Calculations on the F–Al complex (F_O–Al_Hf) in HfZrO4 (HZO) in Pc (polar orthorhombic phase, Hf and Zr in alternate (001) planes, charge -1, spin 1/2, on the O site with 2 Hf and 1 Zr at a mean 2.11 Å, about C1 symmetry, nucleus: Zr with 7 O at 2.07 to 2.26 Å, 3.52 Å from the atom with the most spin) with DD-PBE0 on HSE06 geometries yield a ∫(ρ↑ − ρ↓) dV over the atom's Voronoi cell of 0.023 electrons. With r2SCAN on HSE06 geometries, we obtain for In on Sn's site next to interstitial H in rutile SnO2 in P42/mnm (charge +1, spin 1/2, about C1 symmetry, nucleus: Sn with 6 O at 2.04 to 2.09 Å, 4.91 Å from the atom with the most spin) a ∫(ρ↑ − ρ↓) dV over the atom's Voronoi cell of 0.000 electrons. With r2SCAN on HSE06 geometries, we obtain for Fe at the Y position (Fe_Y) in cubic yttrium oxide (charge -2, spin 3/2, on the Y site with 6 O at a mean 2.28 Å, about C1 symmetry, nucleus: Y with 6 O at 2.23 to 2.35 Å, 3.27 Å from the atom with the most spin) a ∫(ρ↑ − ρ↓) dV over the atom's Voronoi cell of -0.057 electrons. Calculations on an interstitial Pt atom (Pt_i) in corundum (alumina) (charge +1, spin 1/2, about C1 symmetry, nucleus: Pt with 5 O at 2.02 to 2.31 Å and 1 Al at 2.19 Å, part of the defect and with the most spin) with DD-PBE0 on HSE06 geometries yield a ∫(ρ↑ − ρ↓) dV over the atom's Voronoi cell of 0.683 electrons.